Within GGA-PBEsol, the point defect V_Au^{0} in Au2Ag in Immm, No. 71 (27-atom cell) is found to have an average nearest-neighbor outward relaxation at the defect site of -0.042 Å and a maximum host-atom displacement of 0.082 Å.
Within rev-vdW-DF2, the point defect W_Te^{0} (site 2 of 3) in ordered W0.5Mo0.5S0.5Te1.5 in P3m1, No. 156 (24-atom cell) is found to have an average nearest-neighbor outward relaxation at the defect site of -0.184 Å and a maximum host-atom displacement of 0.212 Å.
The point defect V_Al^{0} in T2-MgAl2C2 (30-atom cell) was studied in GGA-PBEsol, where its average nearest-neighbor outward relaxation at the defect site equals 0.130 Å and its maximum host-atom displacement equals 0.227 Å.
The point defect Al_Cu^{0} in chalcopyrite CuAlS2 in I-42d, No. 122 (32-atom cell) was studied in GGA-PBEsol, where its average nearest-neighbor outward relaxation at the defect site equals 0.025 Å and its maximum host-atom displacement equals 0.086 Å.
Within GGA-PBE, the point defect V_Zr^{0} in ordered Hf0.6Zr0.4N in R-3m, No. 166 (30-atom cell) is found to have an average nearest-neighbor outward relaxation at the defect site of 0.059 Å and a maximum host-atom displacement of 0.079 Å.
The point defect V_Ge^{0} (next to 4 Ge) in Ge3Si11 in R3m, No. 160 (42-atom cell) was studied in GGA-PBEsol, where its average nearest-neighbor outward relaxation at the defect site equals -0.406 Å and its maximum host-atom displacement equals 0.485 Å.
The point defect V_N^{0} in NaTaN2 in R-3m, No. 166 (28-atom cell) was studied in r²SCAN, where its average nearest-neighbor outward relaxation at the defect site equals 0.155 Å and its maximum host-atom displacement equals 0.163 Å.
Within GGA-PBE, the point defect V_N^{0} (next to 6 Ti) in Ti2NbMoN4 in P3m1, No. 156 (32-atom cell) is found to have an average nearest-neighbor outward relaxation at the defect site of 0.051 Å and a maximum host-atom displacement of 0.056 Å.
Within GGA-PBEsol, a neutral Li vacancy in LiIn in Pm-3m (32-atom cell) is found to have an average nearest-neighbor outward relaxation at the defect site of -0.137 Å and a maximum host-atom displacement of 0.137 Å.
A neutral As vacancy (site 2 of 2) in Al2PAs in P3m1 (32-atom cell) was studied in GGA-PBE, where its average nearest-neighbor outward relaxation at the defect site equals -0.180 Å and its maximum host-atom displacement equals 0.190 Å.
Within GGA-PBEsol, the point defect Si_Ti^{0} (site 1 of 2) in ordered Zr0.25Ti0.75Si2 in Cm, No. 8 (24-atom cell) is found to have an average nearest-neighbor outward relaxation at the defect site of 0.013 Å and a maximum host-atom displacement of 0.137 Å.
The point defect Sn_Hg^{0} in HgSnNP in P3m1, No. 156 (36-atom cell) was studied in GGA-PBE, where its average nearest-neighbor outward relaxation at the defect site equals -0.155 Å and its maximum host-atom displacement equals 0.206 Å.
Within r²SCAN, the point defect V_Hf^{0} in HfN in P63/mmc, No. 194 (36-atom cell) is found to have an average nearest-neighbor outward relaxation at the defect site of 0.105 Å and a maximum host-atom displacement of 0.108 Å.
A neutral N vacancy in TaNbN in P3m1 (27-atom cell) was studied in GGA-PBEsol, where its average nearest-neighbor outward relaxation at the defect site equals 0.014 Å and its maximum host-atom displacement equals 0.040 Å.
The point defect V_C^{0} in rock salt TaC (32-atom cell) was studied in GGA-PBEsol, where its average nearest-neighbor outward relaxation at the defect site equals 0.043 Å and its maximum host-atom displacement equals 0.043 Å.
The point defect V_N^{0} (site 1 of 2) in Hf4CN3 in Cmmm, No. 65 (32-atom cell) was studied in r²SCAN, where its average nearest-neighbor outward relaxation at the defect site equals 0.023 Å and its maximum host-atom displacement equals 0.028 Å.